{"compound": "orthorhombic Sb2Se3", "space_group": "Pnma", "system": "carriers: electrons", "method": "DFT-HSE06", "smallest HSE06 direct gap between the first and second conduction bands near the band edge (up to 5 eV) [eV]": 0.00}
{"compound": "ScSbS3", "space_group": "Pnma", "method": "r2SCAN+rVV10", "density [g/cm3]": 3.26, "energy relative to the most stable decomposition products [meV per atom]": 35, "cohesive energy (E_coh) [eV atom⁻¹]": 4.48}
{"compound": "RbTlAl2O4", "space_group": "Pbca", "method": "DFT-HSE06", "theoretical electronic band gap [eV]": 4.07}
{"compound": "Cu2NiGeO4", "space_group": "C2/m", "system": "temperature: 300", "method": "DFT-HSE06", "remark": "without scattering by spins", "lattice thermal conductivity (LTC) along the highest-LTC direction, HSE06-BTE, 300 K [W/(m K)]": 40.72, "isotropic average of κl at 300 K in the absence of isotopic disorder (HSE06 Boltzmann transport calculation) [W/(m K)]": 29.69, "HSE06 lattice thermal conductivity in the a direction at 300 K from the phonon BTE [W/(m K)]": 39.91, "phononic thermal conductivity κph parallel to the crystallographic b axis at 300 K from the BTE at the HSE06 level [W/(m K)]": 24.74, "lattice thermal conductivity along the c axis at 300 K (BTE, HSE06) [W/(m K)]": 20.95}